Task: estimate the r2SCAN meta-GGA result for a Ga atom (neighbours O at 1.81, 1.83 and 1.88 Å; H at 1.60 Å; nearest metal Zn at 2.89 Å; 1.53 Å from the defect) at an O vacancy holding two H (charge +2; as one H on metal and a hydroxyl; the missing O was bonded to 2 Ga and 1 Zn; nearest metals Ga at 1.5 Å, Zn at 2.4 Å, Ga at 2.5 Å, Zn at 3.1 Å and Zn at 3.3 Å) in amorphous GaZnO_x (Ga/Zn = 1/1) (remark: such values missed their lab check; a learned potential made the glass).
Answer: quadrupole interaction constant C_Q of the ⁷¹Ga nucleus -10.2 MHz and electric field gradient asymmetry parameter 0.81

Q: What does RPBE on r2SCAN geometries give for molybdenum interstitial migration in C2SiTi3 [P6_3/mmc] (remark: not checked against measurements)?
A: The migration barrier within the (001) plane is 0.56 eV and the solution energy at the highest saddle point, relative to bulk Mo is 2.67 eV.